Computed values

orthorhombic OsAl6 (Cmcm) by DFT-r2SCAN -> rms Fermi velocity 5.07 10⁵ m/s
L21 Co2MnSn by DFT-r2SCAN -> rms Fermi velocity 5.98 10⁵ m/s, plasma frequency ω_p along a 5.20 eV, unscreened plasma frequency along b 5.20 eV, ω_p (E ∥ c) 5.20 eV
orthorhombic Zr5Co4Ni (Cmcm) by DFT-r2SCAN -> rms Fermi velocity 1.89 10⁵ m/s, plasma frequency ω_p along a 2.03 eV, unscreened plasma frequency along b 1.84 eV, ω_p (E ∥ c) 2.37 eV
hexagonal Ta2Ni3Ge (P63/mmc) by DFT-r2SCAN -> rms Fermi velocity 3.19 10⁵ m/s, plasma frequency ω_p along a 2.80 eV, unscreened plasma frequency along b 2.80 eV, ω_p (E ∥ c) 3.89 eV